Computed values

formula; space group; case; method; remark; result
ZnHg₆Te₇; R3m; -; r2SCAN; -; formation energy -0.24 eV/atom
MgVI4; R-3m; +3.6% uniaxial strain along [11-20], other dimensions held; r2SCAN+D3(BJ); -; magnetic moment 0.50 μB/atom
YZr₂Cu; P4mm; -; MACE-MPA-0 (machine-learned potential); -; bulk modulus 70 GPa
ZrNb₃C₄; Cmmm; -; PBEsol; -; "electron-phonon coupling constant λ 0.681; electrons' mean free path at 300 K 4.633 nm"
RbK₅P₂; P3m1; -; PBEsol; doubtful: the gap is so narrow that the bands may be inverted; electron effective mass 0.12 m_e
Sc₂N; P3̄m1; -; AM05; -; volume 15.9 Å³/atom
RbLaO₂; R3m; -; r2SCAN; doubtful; hole mass (harmonic mean over directions) 2.879 m_e
Sr₂ScNbO₆; R3̄; -; r2SCAN+D3(BJ)-ATM; -; "lowest optical phonon at the zone centre (negative if imaginary) -32.13 cm⁻¹; mean electronic relative permittivity 4.508; long-wavelength refractive index (mean over directions) 2.123; birefringence (extraordinary less ordinary index) -0.020"